First-principles data

At the PBEsol level, MgMnGe (P4/nmm, No. 129) shows a net spin moment of 0.6 Bohr magnetons per atom.

At the LDA level, Rh7Pt5 (C2/m) shows a density of states within about 0.4 eV of the Fermi energy of 1.538 states/eV per atom.

At the r²SCAN level, a neutral missing In atom (site 2 of 3) in In6P5As (C2, No. 5) (36-atom simulation cell) shows an average outward movement of the atoms coordinating the defect site of -0.267 angstrom and a largest host-atom relaxation distance of 0.432 angstrom.

At the SG4 level, a (0 1 0)-oriented PdCu5Zn6 surface (Cmmm, No. 65) (5.7 Å slab) (remark: doubtful: it includes the strain energy of another functional's geometry) shows a surface energy σ of 1.6 J/m2.

At the rVV10 level, a neutral Ti-on-Mo antisite defect (next to 1 Se and 5 Te) in TiMo3Se3Te5 (P1, No. 1) (24-atom supercell, referenced to the pure elements) (remark: doubtful: it relaxed to a cell whose proportions differ from the given one's by over 8%) shows an E_form of -0.5 eV.

According to MACE-MPA-0 (machine-learned potential), P incorporated on the S sublattice (site 1 of 2) in ordered GeS0.25Se0.75 (Pm, No. 6) (1 out of 4) (remark: doubtful: it includes the strain energy of another functional's geometry) has a substitution energy of 1.0 eV.

At the rev-vdW-DF2 level, Ta2MoWS3Se5 (Cm) shows an enthalpy of formation of -0.9 eV per atom.

At the SevenNet-0 (machine-learned potential) level, silver metasilicate (Ag2SiO3) (Pmmn, No. 59) shows an enthalpy of formation of -1.3 eV per atom.

According to HSE06, WTi2S6 (P-31m, No. 162) has a density of states within about 0.4 eV of the Fermi energy of 0.155 states/eV per atom, a spin polarization ratio near the Fermi energy of 75.81 % and a largest atomic spin magnetic moment of 1.305 μB.

According to PBEsol, Ba2Pt6BSb (R-3m, No. 166) (remark: doubtful: it relaxed to a cell whose proportions differ from the given one's by over 8%) has a density of states within about 0.4 eV of the Fermi energy of 0.407 states/eV per atom.

According to PBEsol, a (1 0 0)-oriented RhCo5Ni2 surface (Pmmn, No. 59) (4.0 Å slab) has a calculated band-gap energy of 0.0 eV.

According to PBEsol, a (1 1 0)-oriented Ir2ZnGa surface (P4/mmm, No. 123) (10.6 Å slab) has a work function of 5.1 eV.

According to PBEsol, Li3LaAg2Au2 (C2/m, No. 12) has an average volume per atom of 19 Å³ per atom.

According to r²SCAN, a neutral Zn-on-Ga antisite defect in BaZnGa (P6_3/mmc, No. 194) (24-atom simulation cell) has a density of states within about 0.4 eV of the Fermi energy of 0.770 states/eV per atom.

At the rev-vdW-DF2 level, a (0 0 1)-oriented anticotunnite lithia surface (14.6 Å slab) (remark: doubtful: it includes the strain energy of another functional's geometry) shows a surface energy σ of 0.8 J/m2.

At the PBEsol level, a (0 0 1)-oriented ordered Zr0.5Ti0.5O2 surface (P2_1, No. 4) (10.2 Å slab) shows a valence band maximum below the vacuum level of 4.1 eV.

At the PBEsol level, Fe substituting for In in PtIn2 (Fm-3m) (1 in 16) shows a density of states within about 0.4 eV of the Fermi energy of 0.481 states/eV per atom, a spin polarization ratio near the Fermi energy of -19.98 % and a largest atomic spin magnetic moment of 3.121 μB.

According to PBEsol, a neutral missing Sb atom in a sheet of TiSbSe4 (36-atom simulation cell) has a thickness between the outermost atoms of 3.463 angstrom, an average outward movement of the atoms coordinating the defect site of -0.008 angstrom and a largest host-atom relaxation distance of 0.573 angstrom.

According to PBEsol, MgZn3Pt6Si2 (R3m, No. 160) has an enthalpy of formation of -0.5 eV per atom.

At the r2SCAN+D3(BJ) level, P incorporated on the Te sublattice (site 3 of 3) in Nb2W2Se5Te3 (P1, No. 1) (1 out of 6) shows a substitution energy of 0.5 eV.

At the HSE06 level, the (001) surface of MgTl2Cl4 (C2/m) (15.1 Å film) shows a CBM depth below vacuum of 2.3 eV.

According to PBEsol, Y2Pt2In3 (C2/m, No. 12) (remark: without LO-TO splitting) has a highest phonon wavenumber at q = 0 (without LO–TO splitting) of 171 cm^-1.

At the r²SCAN level, Cs2SnBr2Cl4 (I4/mmm) shows a calculated E_LUMO − E_HOMO of 2.525 eV.

At the PBEsol level, Na2ZnPH (P2_1/m, No. 11) shows an enthalpy of formation of -0.3 eV per atom.

At the PBEsol level, a (1 0 0)-oriented AgCu7 surface (I4/mmm, No. 139) (9.1 Å slab) shows a calculated band-gap energy of 0.0 eV.

At the SCAN+rVV10 level, N incorporated on the O sublattice in zinc-blende beryllia (1 out of 27) shows a total spin moment ms of the cell of 1 μB and a largest atomic spin magnetic moment of 0.469 μB.

At the PET-MAD-S 1.6 (machine-learned potential) level, a (10-10)-oriented CaSb surface (P6_3/mmc, No. 194) (16.4 Å slab) (remark: doubtful: the cells may differ in a second way, such as a distortion that only some of them made, so their differences needn't come from the stated change) shows a surface energy σ of 0.6 J/m2.

At the r²SCAN level, a (0 1 0)-oriented GaAl4AsSb4 surface (Imm2, No. 44) (10.7 Å slab) shows a CBM depth below vacuum of 4.1 eV.

According to r²SCAN, Be incorporated on the C sublattice in monoclinic silver(I) carbonate (1 out of 6) (remark: doubtful) has a substitution energy of -0.1 eV.

According to HSE06, a neutral missing Au atom in Ba2AuSi (R3m, No. 160) (28-atom supercell, referenced to the pure elements) (remark: doubtful: it includes the strain energy of another functional's geometry) has an E_form of 1.9 eV.

At the TASK level, a (1 0 0) slab of magnesium sesquicarbide (Mg2C3) (Pnnm, No. 58) (7.9 Å slab) shows a calculated band-gap energy of 1.8 eV.

At the HSE06 level, a (1 0 0)-oriented BaCaPb surface (P4/nmm, No. 129) (10.5 Å slab) shows a CBM depth below vacuum of 2.4 eV.